{"compound": "TlGaTe2", "space_group": "I4/mcm", "method": "PET-MAD-S 1.6 (machine-learned potential)", "c44 [GPa]": 11.61, "polycrystalline Poisson's ratio ν (Hill average)": 0.277, "vL (polycrystal) [km s⁻¹]": 2.405, "polycrystalline transverse sound velocity [km s⁻¹]": 1.336, "Debye temperature from elastic constants [K]": 140.0, "expt.": "Debye temperature = 155 K (TlSe type)"}
{"compound": "Fr4CaP2", "space_group": "R-3m", "method": "PET-MAD-S 1.6 (machine-learned potential)", "c44 [GPa]": 7.09, "polycrystalline Poisson's ratio ν (Hill average)": 0.349, "vL (polycrystal) [km s⁻¹]": 2.098, "polycrystalline transverse sound velocity [km s⁻¹]": 1.011, "Debye temperature from elastic constants [K]": 91.76}
{"compound": "CS2", "space_group": "P4_2/mnm", "system": "P = 1.5 GPa", "method": "PET-MAD-S 1.6+D3(BJ) (machine-learned potential)", "c44 [GPa]": 9.53, "polycrystalline Poisson's ratio ν (Hill average)": 0.316}
{"compound": "Ti3TaCd2C2", "space_group": "P3m1", "method": "PET-MAD-S 1.6 (machine-learned potential)", "c44 [GPa]": 61.53, "polycrystalline Poisson's ratio ν (Hill average)": 0.259, "vL (polycrystal) [km s⁻¹]": 5.399, "polycrystalline transverse sound velocity [km s⁻¹]": 3.078, "Debye temperature from elastic constants [K]": 413.5}
{"compound": "ThNF", "space_group": "R-3m", "method": "SevenNet-0 (machine-learned potential)", "c44 [GPa]": 41.01, "polycrystalline Poisson's ratio ν (Hill average)": 0.316, "vL (polycrystal) [km s⁻¹]": 4.328, "polycrystalline transverse sound velocity [km s⁻¹]": 2.243, "Debye temperature from elastic constants [K]": 297.8}
{"compound": "Sc5Co4In", "space_group": "P4/mmm", "method": "LDA", "remark": "doubtful", "c44 [GPa]": 54.40, "polycrystalline Poisson's ratio ν (Hill average)": 0.306, "vL (polycrystal) [km s⁻¹]": 5.523, "polycrystalline transverse sound velocity [km s⁻¹]": 2.920, "Debye temperature from elastic constants [K]": 390.7}
{"compound": "Zr2Cu2GeSiSb2", "space_group": "P-4m2", "method": "PET-OMat-S (machine-learned potential)", "c44 [GPa]": 40.11, "polycrystalline Poisson's ratio ν (Hill average)": 0.326, "vL (polycrystal) [km s⁻¹]": 4.643, "polycrystalline transverse sound velocity [km s⁻¹]": 2.359, "Debye temperature from elastic constants [K]": 297.0}
{"compound": "CdHg2ZnTe4", "space_group": "R3m", "method": "MACE-MPA-0 (machine-learned potential)", "c44 [GPa]": 12.04, "polycrystalline Poisson's ratio ν (Hill average)": 0.327, "vL (polycrystal) [km s⁻¹]": 2.925, "polycrystalline transverse sound velocity [km s⁻¹]": 1.483, "Debye temperature from elastic constants [K]": 151.1}
{"compound": "Ni3P-type Ta3Ge", "method": "PET-MAD-S 1.6 (machine-learned potential)", "c44 [GPa]": 69.50, "polycrystalline Poisson's ratio ν (Hill average)": 0.312, "vL (polycrystal) [km s⁻¹]": 4.373, "polycrystalline transverse sound velocity [km s⁻¹]": 2.287, "Debye temperature from elastic constants [K]": 294.8}
{"compound": "YCr4C4", "space_group": "I4/m", "method": "SevenNet-0 (machine-learned potential)", "c44 [GPa]": 75.75, "polycrystalline Poisson's ratio ν (Hill average)": 0.330, "vL (polycrystal) [km s⁻¹]": 6.515, "polycrystalline transverse sound velocity [km s⁻¹]": 3.283, "Debye temperature from elastic constants [K]": 496.7}
{"compound": "ZnSnS3", "space_group": "R-3", "method": "MACE-MPA-0 (machine-learned potential)", "c44 [GPa]": 2.24, "polycrystalline Poisson's ratio ν (Hill average)": 0.311}
{"compound": "UFe2P2", "space_group": "P4/nmm", "method": "PBEsol", "c44 [GPa]": 101.9, "highest spin magnetic moment among all atomic sites [Bohr magnetons]": 0.329, "polycrystalline Poisson's ratio ν (Hill average)": 0.307, "vL (polycrystal) [km s⁻¹]": 5.949, "polycrystalline transverse sound velocity [km s⁻¹]": 3.140, "Debye temperature from elastic constants [K]": 442.8}
{"compound": "TaW2AlC2", "space_group": "P6_3/mmc", "method": "PET-OMat-S (machine-learned potential)", "c44 [GPa]": 139.2, "polycrystalline Poisson's ratio ν (Hill average)": 0.283, "vL (polycrystal) [km s⁻¹]": 5.442, "polycrystalline transverse sound velocity [km s⁻¹]": 2.992, "Debye temperature from elastic constants [K]": 425.1}
{"compound": "Hg2Zn5Se7", "space_group": "I-4m2", "method": "Stillinger-Weber (force field)", "c44 [GPa]": 26.32, "polycrystalline Poisson's ratio ν (Hill average)": 0.322, "vL (polycrystal) [km s⁻¹]": 3.851, "polycrystalline transverse sound velocity [km s⁻¹]": 1.973, "Debye temperature from elastic constants [K]": 227.4}
{"compound": "NbV4Au5", "space_group": "P4/mmm", "method": "PET-OMat-S (machine-learned potential)", "c44 [GPa]": 93.55, "polycrystalline Poisson's ratio ν (Hill average)": 0.370, "vL (polycrystal) [km s⁻¹]": 3.899, "polycrystalline transverse sound velocity [km s⁻¹]": 1.769, "Debye temperature from elastic constants [K]": 234.9}
{"compound": "Cr4AgZnO8", "space_group": "F-43m", "method": "r2SCAN", "c44 [GPa]": 69.51, "polycrystalline Poisson's ratio ν (Hill average)": 0.386, "vL (polycrystal) [km s⁻¹]": 6.713, "polycrystalline transverse sound velocity [km s⁻¹]": 2.892, "Debye temperature from elastic constants [K]": 440.1}
{"compound": "CaOsCoC2", "space_group": "I-4m2", "method": "PET-OMat-S (machine-learned potential)", "c44 [GPa]": 15.84, "polycrystalline Poisson's ratio ν (Hill average)": 0.316}
{"compound": "CoPt4", "space_group": "I4/mmm", "method": "EAM (force field)", "c44 [GPa]": 89.15, "polycrystalline Poisson's ratio ν (Hill average)": 0.381, "vL (polycrystal) [km s⁻¹]": 4.275, "polycrystalline transverse sound velocity [km s⁻¹]": 1.878, "Debye temperature from elastic constants [K]": 260.8}
{"compound": "YSc2Al2N5", "space_group": "R3m", "method": "PET-OMAD-S (machine-learned potential)", "c44 [GPa]": 121.6, "polycrystalline Poisson's ratio ν (Hill average)": 0.225, "vL (polycrystal) [km s⁻¹]": 9.003, "polycrystalline transverse sound velocity [km s⁻¹]": 5.364, "Debye temperature from elastic constants [K]": 804.6}
{"compound": "La3SO3", "space_group": "R-3", "method": "SevenNet-l3i5 (machine-learned potential)", "c44 [GPa]": 35.15, "polycrystalline Poisson's ratio ν (Hill average)": 0.302, "vL (polycrystal) [km s⁻¹]": 4.775, "polycrystalline transverse sound velocity [km s⁻¹]": 2.543, "Debye temperature from elastic constants [K]": 303.0}
{"compound": "CrMn2Al5", "space_group": "I4/mmm", "method": "SevenNet-l3i5 (machine-learned potential)", "c44 [GPa]": 52.21, "polycrystalline Poisson's ratio ν (Hill average)": 0.325, "vL (polycrystal) [km s⁻¹]": 6.244, "polycrystalline transverse sound velocity [km s⁻¹]": 3.179, "Debye temperature from elastic constants [K]": 442.2}
{"compound": "Ti2MnIr2PdMg2", "space_group": "P-4m2", "method": "PET-OMat-S (machine-learned potential)", "c44 [GPa]": 80.84, "polycrystalline Poisson's ratio ν (Hill average)": 0.288, "vL (polycrystal) [km s⁻¹]": 4.574, "polycrystalline transverse sound velocity [km s⁻¹]": 2.494, "Debye temperature from elastic constants [K]": 336.5}
{"compound": "MgNa2SnS4", "space_group": "P-42m", "method": "PET-OMAD-S (machine-learned potential)", "c44 [GPa]": 4.73, "polycrystalline Poisson's ratio ν (Hill average)": 0.398}
{"compound": "Lu2CN2O2", "space_group": "P63/mmc", "system": "on the lattice of In2CN2O2", "method": "MACE-MPA-0 (machine-learned potential)", "c44 [GPa]": 41.88, "polycrystalline Poisson's ratio ν (Hill average)": 0.349}